{"formula": "lanthanum disilicide (LaSi2)", "sg": "I41/amd, tetragonal", "case": "La–Si vacancy pair", "xc": "r2SCAN meta-GGA", "remark": "not checked against measurements; a lower path may exist", "migration volume (along c) [Å³]": 7.0, "Vineyard attempt frequency (along c) [THz]": 5.0, "magnitude of the saddle's imaginary frequency (along c) [THz]": 1.4}
{"formula": "calcium monosilicide (CaSi)", "sg": "Cmcm, orthorhombic", "case": "Ca_Si-V_Si pair", "xc": "r2SCAN meta-GGA", "remark": "not checked against measurements; a lower path may exist; uses lower magnetic states in which it wasn't relaxed", "migration volume (along b) [Å³]": 34.7, "Vineyard attempt frequency (along b) [THz]": 6.6, "magnitude of the saddle's imaginary frequency (along b) [THz]": 2.6}
{"formula": "Al3Y", "sg": "P63/mmc, hexagonal", "case": "Y_Al-V_Al pair", "xc": "r2SCAN meta-GGA", "remark": "not checked against measurements", "migration volume (along c) [Å³]": 4.1, "Vineyard attempt frequency (along c) [THz]": 5.0, "magnitude of the saddle's imaginary frequency (along c) [THz]": 3.7}